* LiScI4 [C2/m]: r²SCAN+rVV10 m*_DOS,h 3.3 m₀, effective density of states in the valence band at 300 K 1.5e+20 cm^-3, E(VB) − E(VB−1) 0.00 eV
* RhTeCl [C2/m]: r²SCAN+rVV10 m*_DOS,h 2.8 m₀, effective density of states in the valence band at 300 K 1.2e+20 cm^-3, E(VB) − E(VB−1) 0.47 eV
* Mn2NbTe3 [P21/m]: r²SCAN+rVV10 m*_DOS,h 1.0 m₀, effective density of states in the valence band at 300 K 2.7e+19 cm^-3, spacing between the uppermost valence band and the next one of like spin 0.05 eV
* AsHO5Te [P21/c]: r²SCAN+rVV10 m*_DOS,h 3.6 m₀, effective density of states in the valence band at 300 K 1.7e+20 cm^-3, E(VB) − E(VB−1) 0.00 eV
* I4NaY [P2/m]: r²SCAN+rVV10 m*_DOS,h 2.8 m₀, effective density of states in the valence band at 300 K 1.2e+20 cm^-3, E(VB) − E(VB−1) 0.00 eV
* FNTl [P21/c]: r²SCAN+rVV10 m*_DOS,h 12 m₀, effective density of states in the valence band at 300 K 1e+21 cm^-3, E(VB) − E(VB−1) 0.00 eV
* Ca(OH)I·4H2O [P-1]: r²SCAN+rVV10 m*_DOS,h 6.1 m₀, effective density of states in the valence band at 300 K 3.8e+20 cm^-3, E(VB) − E(VB−1) 0.58 eV
* KNaPbS2 [C2/m]: r²SCAN+rVV10 m*_DOS,h 4.1 m₀, effective density of states in the valence band at 300 K 2.1e+20 cm^-3, E(VB) − E(VB−1) 0.12 eV
* Br6NpSn [C2/m]: r²SCAN+rVV10 m*_DOS,h 2.9 m₀, effective density of states in the valence band at 300 K 1.3e+20 cm^-3, spacing between the uppermost valence band and the next one of like spin 0.40 eV
* Br5ITl2V [Imm2]: r²SCAN+U+rVV10 m*_DOS,h 1.2 m₀, effective density of states in the valence band at 300 K 3.5e+19 cm^-3, spacing between the uppermost valence band and the next one of like spin 0.00 eV
* UO2(OH)2 [Cmce]: r²SCAN+rVV10 m*_DOS,h 2.4 m₀, effective density of states in the valence band at 300 K 9.5e+19 cm^-3, E(VB) − E(VB−1) 0.03 eV
* Br4KNbO [C2]: r²SCAN+rVV10 m*_DOS,h 9.5 m₀, effective density of states in the valence band at 300 K 7.4e+20 cm^-3, E(VB) − E(VB−1) 0.00 eV
* BiIn2GaS6 [P21/m]: r²SCAN+rVV10 m*_DOS,h 4.4 m₀, effective density of states in the valence band at 300 K 2.3e+20 cm^-3, E(VB) − E(VB−1) 0.06 eV
* Al2Br8Sr [P2/c]: r²SCAN+rVV10 m*_DOS,h 4.5 m₀, effective density of states in the valence band at 300 K 2.4e+20 cm^-3, E(VB) − E(VB−1) 0.00 eV
* Cl2NpO [Immm]: r²SCAN+rVV10 m*_DOS,h 12 m₀, effective density of states in the valence band at 300 K 1e+21 cm^-3, spacing between the uppermost valence band and the next one of like spin 0.06 eV
* BrHIK [Pm]: r²SCAN+rVV10 m*_DOS,h 2.7 m₀, effective density of states in the valence band at 300 K 1.1e+20 cm^-3, E(VB) − E(VB−1) 0.02 eV